{"formula": "gaseous As2", "case": "name: diarsenic", "xc": "G0W0@ωB97X-D3(BJ)//ωB97X-D3(BJ)", "remark": "not checked against measurements", "negative of the energy of occupied level 4 relative to vacuum, counted from the highest, degenerate levels grouped [eV]": 20.7}